Calculated properties

HSE06 run on PdLu (space group P2₁/m) finished: density of states within about 0.4 eV of the Fermi level = 0.491 states/eV per atom
optB86b-vdW run on Ag₂GeS₂Te (space group Cmc2₁) (remark: doubtful: it includes the strain energy of another functional's geometry) finished: formation energy = -0.18 eV per atom